{"formula": "Al1 Nd1 O3", "sg": "R-3c, rhombohedral", "experiment": "density = 7030 kg/m³", "xc": "DFT-r2SCAN", "ρ [g cm⁻³]": 6.87, "formation energy with respect to competing phases [meV/atom]": -74}